formula, symmetry, system, method, computed largest energy gap near the Fermi level [eV], computed electronic gap between occupied and empty levels [eV], measured
SrSnO3, No. 20, "F atom occupying an O lattice site (site 1 of 4), 1 out of 24", HSE06 hybrid DFT, 3.058, 0.000, "undoped SrSnO3 (orthorhombic perovskite, Pnma): band gap 4.27 eV (indirect)"